compound, system, functional, remark, result
"thermally activated (plasma-free) ALD of Mo₃Si on Mo₃Si(110) with Si termination, exposures in the order Mo(C₆H₆)₂, Si₂Cl₆, H₂", "doses: 10 Pa for 2 s then 100 Pa for 10 s then 100 Pa for 10 s, with 5 s purges", a mean-field microkinetic model on r2SCAN+rVV10//rev-vdW-DF2 (worse than guessing on published processes), "this model missed its lab check; the model has no sink for the precursor's carbon, so any that stays limits growth; some by-products' volatility is assumed; no growth of Mo3Si, with solid SiC favoured; that may be false, as this functional puts deposition too far uphill; the lack of growth may be false, as a ligand can't leave in the model", net growth per cycle (GPC) of Mo at 100 °C 0.00 atoms/nm²; net growth per cycle (GPC) of Si at 100 °C 0.00 atoms/nm²; net growth per cycle (GPC) of Mo at 200 °C 0.00 atoms/nm²; net growth per cycle (GPC) of Si at 200 °C 0.00 atoms/nm²
Mo growth on the Mo(110) surface by thermal ALD with Mo(η6-toluene)2/CH₃CH₂OH cycles, "doses: 10 Pa for 2 s then 100 Pa for 10 s, with 5 s purges", a mean-field microkinetic model on rev-vdW-DF2 (worse than guessing on published processes), "this model missed its lab check; the model has no sink for the precursor's carbon, so any that stays limits growth; no growth of Mo, with solid MoC favoured; that may be false, as this functional puts deposition too far uphill", net growth per cycle (GPC) of Mo at 100 °C 0.00 atoms/nm²
"thermal ALD of MoSi₂ on the Si-terminated (112) face of MoSi₂ in its tetragonal structure (Mo(PF₃)₆ pulse, then SiHCl₃ pulse, then H₂ pulse)", "doses: 10 Pa for 2 s then 100 Pa for 10 s then 100 Pa for 10 s, with 5 s purges", a mean-field microkinetic model on rev-vdW-DF2 (worse than guessing on published processes), "this model missed its lab check; no growth of MoSi2; that may be false, as this functional puts deposition too far uphill", net growth per cycle (GPC) of Mo at 400 °C 0.00 atoms/nm²; net growth per cycle (GPC) of Si at 400 °C 0.00 atoms/nm²